Computed values

Calculations on N vacancy in Tb3ONSe2 (space group C2/m) with r2SCAN with HSE06 band edges (remark: further charges may be stable) yield an emission width at 300 K (hole capture at charge +1) of 0.35 eV.
With r2SCAN with HSE06 band edges, we obtain for Li on Zn's site in Zn3BeO4 (space group Pmn21) (site 2a at 0 0.15 0) (remark: further charges may be stable) a unpaired electrons (charge 0) of 1 and a unpaired electrons (charge -1) of 0.00.
Calculations on the (20-1) surface of CoC2O4·2H2O (space group C2/c) (ending in CoC2O4 over 2 H, from the bulk band edges) with r2SCAN+U+rVV10 yield an electron affinity of 3.06 eV.
With r2SCAN with HSE06 band edges, we obtain for chalcopyrite MgSiP2 (space group I-42d) a p type limit above valence band of 0.28 eV and a n type limit below conduction band of -0.43 eV.
Calculations on V vacancy in Ca2VO4Cl (space group Pbcm) with HSE06 hybrid DFT (remark: further charges may be stable) yield a transition level above valence band (-1/-2) of 3.36 eV, a transition level below conduction band (-1/-2) of 1.57 eV, a transition level above valence band (-2/-3) of 3.88 eV, a transition level below conduction band (-2/-3) of 1.05 eV, a transition level above valence band (-3/-5) of 4.60 eV and a transition level below conduction band (-3/-5) of 0.34 eV.
With r2SCAN meta-GGA, we obtain for the (110) face of CuNiCr4Se8 (space group F-43m) (CuNiCr2Se4-terminated, with Cr2Se4 beneath) a work function of 5.51 eV.
Calculations on the (10-11) face of K3Mn2O8 (space group R-3m) (terminated by half a layer of K, with K and O beneath) with r2SCAN meta-GGA yield an outer atoms move out from slab middle (K) of -0.51 Å.
With r2SCAN meta-GGA, we obtain for a V_Mn^× center in TaMn2B4 (space group Immm) (under manganese-rich conditions) a unrelaxed formation energy of 2.79 eV and a change of net moment of -2.6 μB.